DFT results

compound & case & functional & remark & result \\
\hline
m-hafnium oxide & Be_Hf, total magnetic moment 1 μB for q = -1 and 0 μB for q = -2 & DD-r²SCAN & it has rearranged away from the named sites; one charge is never the lowest (negative U); such values missed their lab check & ħΩ (charge -1, -1/-2 configuration coordinate) 29 meV; E_rel (q = -2, from the q = -1 geometry) 1.50 eV; S (q = -2, from the q = -1 geometry) 41; ħΩ (charge -2, -1/-2 configuration coordinate) 32 meV; PL FWHM (0 K, electron capture, initial charge -1) 0.59 eV \\
gaseous Pt(PF3)3 & name: tris(trifluorophosphine)platinum & ωB97X-D3(BJ) & - & Hirshfeld charge q(Pt) -0.03 e; Hirshfeld charge on each trifluorophosphine ligand 0.01 e \\
amorphous In-Ga oxide (In:Ga = 3:1) & O atom (bonded to 2 In and 1 Ga; 2.23 Å from the defect) at interstitial H (charge +1; as a hydroxyl; nearest metals In at 2.5 Å, In at 2.7 Å, In at 2.7 Å, In at 2.9 Å and In at 3.2 Å) & DFT-r2SCAN & such values missed their lab check; a learned potential made the glass & ¹⁷O quadrupole coupling constant (C_Q) 4.87 MHz; EFG asymmetry parameter η 0.39 \\
Cu2O(100) with 5.6 bridging OH per nm² (a model of copper's native oxide) & reaction Ru(EtCp)2 → C14H17Ru* + H* (by C-H scission, and then H2O leaves to the gas; Ru(EtCp)2 = bis(ethylcyclopentadienyl)ruthenium) at a full inhibitor layer of acetylacetone (enol) (bound by Hacac + OH* → C5H7O2* + H2O; 2.8 per nm²), 1.43 nm² cell, gas at 10 Pa & transition-state theory on r²SCAN+rVV10 & not checked against measurements; with estimated vibrations & lg(k_des/s⁻¹) for gaseous product desorption, T = 250 °C 1.8; log10 of forward reaction events per site per second at 250 °C, disregarding the reverse reaction -20.9 \\
an O vacancy with added N near the interface of amorphous Al2O3 on amorphous InGaZn4O7 & 1.9 Å into the amorphous Al2O3 from interface 1 & HISS & one site in one model; includes a wider rearrangement of the stack; the same calculation in HSE06 missed its lab check & ε(+4/0) − E_VBM, a-InGaZn4O7 2.38 eV \\
intermediate in the aqueous oxidation of the Ge-H bond of Ge(GeH3)F2-H (a cluster model of germanium) by H2O2 & 3 further explicit waters, etchant at 1 mol/L, multistep oxidation; at this point: adduct & B3LYP-D4/C-PCM & - & d(Ge–H) for the bond to the leaving group 1.533 angstrom; interatomic distance between Ge and O in the new bond 1.911 angstrom; angle θ between the newly formed bond and the bond to the leaving group (LG) 113 deg \\
amorphous multicomponent oxide with In, Ga and Zn cations in a mole ratio of 1:3:6 & Ga atom (bonded to 4 O; 3.67 Å from the defect) at an O vacancy (charge +2; the missing O was bonded to 1 Ga and 2 Zn; nearest metals Ga at 1.8 Å, Zn at 2.6 Å, Zn at 3.0 Å, Zn at 3.3 Å and Zn at 3.5 Å) & HSE06 on r²SCAN geometries & such values missed their lab check; a learned potential made the glass; includes a lasting rearrangement of the glass & NQCC C_Q for Ga-71 -11.6 MHz \\
a-InGaZnO4 obtained at a quenching rate of 270 K ps⁻¹ & O atom (bonded to 3 In; 2.98 Å from the defect) at an O vacancy (charge 0; the missing O was bonded to 2 In and 2 Zn; nearest metals Zn at 1.5 Å, Zn at 1.9 Å, In at 1.9 Å, In at 2.4 Å and Ga at 3.5 Å) & DFT-r2SCAN & not checked against measurements; a learned potential made the glass; with the core hole its sign may differ & initial-state contribution to the O 1s binding energy shift from the average over O atoms in the defect-free film -0.47 eV; defect-induced initial-state shift in the O 1s binding energy of the same atom 0.13 eV \\